Calculated properties

* zinc blende Ge₀.₅Si₀.₅ (space group F4̄3m), rhenium incorporated on the silicon sublattice (Re_Si): DD-RSH-CAM (remark: spin-orbit coupling matters here, and is left out; less sure for a partly filled d or f shell; a charge may not be stable) transition level ε(0/+1) measured from the VBM 0.10 eV, transition level ε(0/+1) measured down from the CBM 0.91 eV
* wurtzite ZnO (space group P6₃mc), copper interstitial (Cuᵢ): DD-RSH-CAM + a hydrogenic model with r2SCAN's band mass (remark: a lower state may be missing; less sure for a partly filled d or f shell; the host's gap may be too wide; this method missed its lab check) transition level ε(0/+1) measured from the VBM 3.91 eV, transition level ε(0/+1) measured down from the CBM 0.03 eV
* hexagonal BN, tantalum incorporated on the boron sublattice (Ta_B): HSE06 (remark: spin-orbit coupling matters here, and is left out; less sure for a partly filled d or f shell; the host's gap may be too narrow) transition level ε(+1/+2) measured from the VBM 1.98 eV, transition level ε(+1/+2) measured down from the CBM 3.54 eV, transition level ε(0/+1) measured from the VBM 3.11 eV, transition level ε(0/+1) measured down from the CBM 2.41 eV, transition level ε(−1/0) measured from the VBM 4.41 eV, transition level ε(−1/0) measured down from the CBM 1.10 eV
* cristobalite-like GeSe2 (space group I-42d), Zr on Ge's site: DD-RSH-CAM (remark: less sure for a partly filled d or f shell) transition level ε(−2/0) measured from the VBM 2.07 eV, transition level ε(−2/0) measured down from the CBM 0.80 eV